First-principles data

r²SCAN gives Rb2KAgF6 [I4/m] a 2p orbital population per F atom (occupied states) of 5.7 and a centroid of the occupied F 2p PDOS (E_VBM = 0) of -2.13 eV.

r2SCAN+rVV10 gives PbSiH2F8 [C2/m] a mean Bader effective charge QB of Pb of 1.69 e, a mean Bader effective charge QB of Si of 3.41 e, a mean Bader effective charge QB of H of 0.75 e and a mean Bader effective charge QB of F of -0.83 e.

r²SCAN gives hafnium diphosphate [P1̄, triclinic] a 5d orbital population per Hf atom (occupied states) of 1.7, a centroid of the occupied Hf 5d PDOS (E_VBM = 0) of -3.78 eV, a 3p orbital population per P atom (occupied states) of 1.1, a centroid of the occupied P 3p PDOS (E_VBM = 0) of -5.12 eV, a 2p orbital population per O atom (occupied states) of 5.0 and a centroid of the occupied O 2p PDOS (E_VBM = 0) of -2.67 eV.

r²SCAN predicts that CeRu₂Ge₂ [I4/mmm, tetragonal] has a saturation magnetization of 0.12 T and a spin polarization P at the Fermi energy of 32 %. In the lab, it shows a saturation moment per atom of 0.38 μB (ThCr2Si2 type, spontaneous moment, approximate).

r²SCAN gives Ti₅TaC₆ [C2/m, monoclinic] an unscreened Drude plasma frequency ħω_p of 4.76 eV, a lowest of the three principal unscreened plasma energies of 4.70 eV, a ħω of the lowest plasmon of 11.57 eV, a solar absorptivity of the opaque material of 52 %, a visible light transmittance of a 10 nm film of 26 % and a spectral extent of optical hyperbolicity of 0.00 eV.

r2SCAN+rVV10 predicts that CoZr₆Br₁₅ [Im3̄m, cubic] has a distance to the convex hull of 0.0 meV/atom, a cohesive energy of the solid of 4.41 eV per atom and a mass density of 4.94 g/cm^3.

r2SCAN+U predicts that CrPO4 [P-1] has a computed bandgap energy of 2.16 eV.

r²SCAN predicts that Ti2GaC [R-3m] has a ⟨V_Bader⟩(Ti) of 9.7 Å3, a ⟨V_Bader⟩(Ga) of 22.1 Å3 and a ⟨V_Bader⟩(C) of 13.0 Å3.

r²SCAN gives YNi₂Sn₂ [P4/nmm, tetragonal] a 5p orbital population per Sn atom (occupied states) of 3.0 and a mean energy of the filled tin 5p states measured from the Fermi level of -3.28 eV.

r²SCAN gives Y4PtAl [F-43m] an unscreened Drude plasma frequency ħω_p of 1.64 eV, a ħω of the lowest plasmon of 12.82 eV, a solar absorptivity of the opaque material of 43 %, a visible light transmittance of a 10 nm film of 23 % and an avg. Im ε_inter for λ from 800 to 2500 nm of 34.

r²SCAN gives Ca₂Zn₆Si₃ [P6̄2m, hexagonal] a mean Bader effective charge QB of Ca of 1.39 e, a mean Bader effective charge QB of Zn of -0.03 e and a mean Bader effective charge QB of Si of -0.87 e.

r²SCAN predicts that K6U5V2O23 [P21/c] has a mean Bader effective charge QB of K of 0.89 e, a mean Bader effective charge QB of U of 3.03 e, a mean Bader effective charge QB of V of 2.25 e and a mean Bader effective charge QB of O of -1.09 e.

GW (G0W0 from r2SCAN) gives K₃LiP₂O₇ [C222₁, orthorhombic] a computed minimum direct band gap of 8.70 eV, a Z_VBM of 0.81 and a Z factor at the conduction band edge of 0.88.

HSE06 gives NaTi₂O₂(AsO₄) [C2/c, monoclinic] a computed minimum direct band gap of 4.40 eV and a computed electronic band gap Eg with SOC included of 4.26 eV.

r2SCAN shifted to the HSE06 gap gives PrPtF₇ [P2₁/c, monoclinic] a refractive index extrapolated to infinite wavelength of 1.60, an ε_inf of 2.57, a n(589 nm) of 1.62, a long-wavelength birefringence of 0.015, a birefringence at a wavelength of 589 nm of 0.016 and a constringence of 49.

r2SCAN+SOC predicts that CsGaMo2O8 [P-3m1] has a valence-band spin-splitting energy of 0.00 meV, a valence-band spin-splitting coefficient α of 0.00 eV Å, a magnitude of the conduction-band spin splitting of 0.00 meV and a conduction band spin splitting parameter αc of 0.00 eV Å.